Au2Al, (110) thin film, approximately 10 Å thick, with Hg on the outermost Au sites by DFT-HSE06 -> work function Φ 4.5 eV
trigonal LaGa2Ge2(11-20) slab [P-3m1, no. 164], thickness t = 8.8 Å by DFT (LDA) -> work function Φ 3.8 eV
tetragonal Pd2Cu(110) slab [I4/mmm, no. 139], thickness t = 9.6 Å by r²SCAN+SOC -> work function Φ 5.0 eV
monoclinic Ti2CoIn(100) slab [C2/m, no. 12], thickness t = 18.5 Å by DFT (LDA) -> work function Φ 3.0 eV
Sc2SbS [Pnma], (001) surface, 19.6 Å film by SCAN+rVV10 -> work function Φ 2.6 eV
tetragonal NiBi4(100) slab [P4/nbm, no. 125], thickness t = 9.7 Å by SG4 -> work function Φ 3.6 eV
rhombohedral Ce3Rh2(10-11) slab [R-3, no. 148], thickness t = 13.4 Å by DFT-PBEsol -> work function Φ 3.0 eV
rhombohedral LiCrSe2(11-20) slab [R-3m, no. 166], thickness t = 11.0 Å by DFT-PBEsol -> work function Φ 4.6 eV
SrScP, (100) film, about 10 Å thick (on the ordered crystal's own axes) by optB88-vdW -> work function Φ 3.3 eV
SrPdSb, (11-20) thin film, thickness ≈ 9 Å, indices referred to the ordered cell by MS-PBEl -> work function Φ 3.7 eV
tetragonal MgLaIrGe2(100) slab [I-4m2, no. 119], thickness t = 8.3 Å by DFT-r2SCAN -> work function Φ 3.4 eV
tetragonal Ag3Cu(110) slab [P4/mmm, no. 123], thickness t = 6.0 Å by DFT-r2SCAN -> work function Φ 4.3 eV